r²SCAN run on AlInZnO4 (#63), neutral vacancy on the aluminum sublattice, under aluminum-rich conditions finished: energy of formation with atoms fixed at their unrelaxed positions = 12.82 eV
r²SCAN run on WAl2O6 (#136), neutral vacancy on the tungsten sublattice, under tungsten-rich conditions finished: energy of formation with atoms fixed at their unrelaxed positions = 18.29 eV
r²SCAN run on B11 AgTi, neutral vacancy on the titanium sublattice, under titanium-rich conditions finished: energy of formation with atoms fixed at their unrelaxed positions = 3.02 eV
r²SCAN run on stannite SnMnCu2Se4 (#121), neutral vacancy on the tin sublattice, under tin-rich conditions finished: energy of formation with atoms fixed at their unrelaxed positions = 3.24 eV
r2SCAN+rVV10 run on InSiTe (#166), neutral vacancy on the indium sublattice, under indium-rich conditions finished: energy of formation with atoms fixed at their unrelaxed positions = 3.11 eV
r²SCAN run on Bi4Ti3O12 (Pc), neutral Ti vacancy, site 2a at 0.83 0.25 0.49, Ti-rich finished: energy of formation with atoms fixed at their unrelaxed positions = 16.50 eV
r²SCAN run on CrNb4S8 (P63/mmc), neutral Nb vacancy, site 2b at 0 0 0.25, Nb-rich finished: energy of formation with atoms fixed at their unrelaxed positions = 5.81 eV
r²SCAN run on MnNb8 (#139), neutral vacancy on the niobium sublattice, Nb-rich chemical potentials, position 8i, (x, y, z) = (0.33, 0, 0) finished: energy of formation with atoms fixed at their unrelaxed positions = 3.28 eV
r²SCAN run on ZrCaGeO5 (#2), neutral vacancy on the zirconium sublattice, Zr-rich growth, Wyckoff site 1b at x = 0, y = 0, z = 0.5 finished: energy of formation with atoms fixed at their unrelaxed positions = 19.45 eV
r²SCAN run on Al16Rh7Hf6 (#225), neutral vacancy on the hafnium sublattice, under hafnium-rich conditions finished: energy of formation with atoms fixed at their unrelaxed positions = 3.61 eV
r²SCAN run on orthorhombic CoMnSi (#62), neutral vacancy on the manganese sublattice, under manganese-rich conditions finished: energy of formation with atoms fixed at their unrelaxed positions = 2.55 eV
r²SCAN run on Ag2BaGeS4 (#121), neutral vacancy on the germanium sublattice, under germanium-rich conditions finished: energy of formation with atoms fixed at their unrelaxed positions = 5.40 eV